Computed values

1. V2ZrCo3 [#123]: HSE net magnetization 0.8 μB/atom
2. SrVS3 [#221], keeping the SrSiS3 lattice: SCAN net magnetization 0.2 μB/atom
3. MnIn2SnO6 [#146], biaxially strained by +3% in the (10-10) plane, cell otherwise fixed: HSE net magnetization 0.5 μB/atom
4. Fe5Ir4 [I4/mmm], +3.6% shear strain between [110] and [001]: mBEEF (remark: not the ground state) net magnetization 1.5 μB/atom
5. UPd5Al2 [#139], biaxial ε∥ = +2.25%, (110) plane: r2SCAN-L net magnetization 0.3 μB/atom
6. Fe2Al [#164]: DFT-LDA net magnetization 1.2 μB/atom
7. ZrMnNi6 [#123]: PBEsol+SOC net magnetization 0.5 μB/atom
8. Fe3In2B2 [#65]: r²SCAN net magnetization 0.8 μB/atom
9. Hf3TiFe8 [R3m]: mTASK (remark: doubtful) net magnetization 1.2 μB/atom
10. Co2Ni12CuAg [#65]: r²SCAN net magnetization 0.8 μB/atom
11. WCu7 [#225], keeping the WCo7 lattice: BEEF-vdW net magnetization 0.2 μB/atom
12. TbPtC2 [#38], ε_[100] = +1%, uniaxial: mBEEF (remark: doubtful: the run may have ended in a false, metastable or unconverged electronic or spin state) net magnetization 1.5 μB/atom